Calculated properties

Compound & System & Functional & Remark & Result \\
\hline
CH₃F/β-Mo₂N(001) (mixed Mo/N termination) & - & rev-vdW-DF2 & this method missed its lab check & ΔE_ads (negative for stable adsorption) -0.48 eV; formation energy taking CH₄(g), HF(g) and H₂(g) as reference states 0.63 eV \\
SiH(NMe2)3 adsorbed on α-quartz SiO2(0001) with 9.7 geminal silanols per nm² & coverage 0.70 per nm², intact & HSE06-D3//r²SCAN+rVV10 & the same calculation in r2SCAN+rVV10 missed its lab check & binding energy to the surface (negative if bound) -0.74 eV \\
HfCp(NMe2)3 adsorbed on chlorinated monoclinic HfO2(-111), with 2.3 terminal Cl and 6.9 bridging Cl per nm² & not dissociated, surface concentration 0.76E14 cm-2 & rev-vdW-DF2//r²SCAN+rVV10 & not checked against measurements & binding energy to the surface (negative if bound) -0.64 eV \\
HfCp(NMe2)3 adsorbed on Mo(110), with half a layer of O in threefold hollows (2×1) & not dissociated, surface concentration 0.89E14 cm-2 & vdW-DF2 & not checked against measurements; at best metastable, as a reacted form is lower in r2SCAN+rVV10 & binding energy to the surface (negative if bound) -0.96 eV \\
EtNH2 adsorbed on amorphous Al2O3 with 7.2 OH per nm² & not dissociated, surface concentration 0.90E14 cm-2 & RPBE-D3//r²SCAN+rVV10 & not checked against measurements; one small patch, and a learned potential made the glass; the surface is metastable, as it has a lower form & binding energy to the surface (negative if bound) -1.37 eV \\
benzaldehyde adsorbed on Si(100)-(2×1), with one Cl on each dimer atom & not dissociated, surface concentration 0.85E14 cm-2 & HSE06-D3//r²SCAN+rVV10 & not checked against measurements; at best metastable, as a reacted form is lower in r2SCAN+rVV10 & binding energy to the surface (negative if bound) -0.43 eV \\
EtNH2 adsorbed on Ru(0001), with a quarter layer of O in hcp hollows (2×2) & coverage 0.99 per nm², intact & r²SCAN+rVV10 & not checked against measurements & binding energy to the surface (negative if bound) -1.83 eV \\
HCl adsorbed on amorphous Si₃N₄ (NH₂: 4.3 nm⁻², NH: 4.3 nm⁻²) & not dissociated, surface concentration 0.86E14 cm-2 & RPBE-D3//r²SCAN+rVV10 & not checked against measurements; one small patch, and a learned potential made the glass; the surface is metastable, as it has a lower form; at best metastable, as a reacted form is lower in r2SCAN+rVV10 & binding energy to the surface (negative if bound) -0.25 eV \\